First-principles data

| formula | space group | case | functional | remark | specific surface energy [J/m²] |
|---|---|---|---|---|---|
| (110)-oriented SmMoO4Cl surface | C2/m | - | r2SCAN | - | 0.5 |
| (001)-oriented Zr2Pd3Cd surface | P4mm | - | r2SCAN | - | 1.5 |
| (0001)-oriented Fe5Ge surface | P-3m1 | - | r2SCAN | - | 1.9 |
| NbCrSi | P-62m | (10-10) surface | r2SCAN | - | 2.8 |
| (010)-oriented YSc2S4 surface | Cmmm | - | r2SCAN | - | 0.6 |
| In3GaO6 | R-3 | (21-31) surface | r2SCAN | - | 1.3 |
| (11-1)-oriented alpha-Zn2V2O7 surface | - | - | r2SCAN | - | 0.6 |
| (110)-oriented Li2SnSe3 surface | Cc | - | r2SCAN | - | 0.3 |
| Cu7Ge3 | C2/m | (11-2) surface | r2SCAN | - | 0.8 |
| (112)-oriented SrMg2UN4 surface | I-42m | - | r2SCAN | perhaps lowered by a distortion | 1.0 |
| (112)-oriented ZnInAlO4 surface | Cmcm | - | r2SCAN | - | 1.2 |
| (110)-oriented K2AlF5 surface | P4/mmm | - | r²SCAN+rVV10 | - | 0.5 |
| (101)-oriented AgCuZnSiTe4 surface | I-4 | - | r2SCAN | - | 0.3 |
| (112)-oriented Co5Ga6 surface | Immm | - | r2SCAN | - | 1.6 |
| (01-12)-oriented Ag6MoCl12 surface | R-3 | - | r2SCAN | - | 0.1 |
| (110)-oriented NaLa5Mg4W4O24 surface | Cm | - | r2SCAN | - | 1.1 |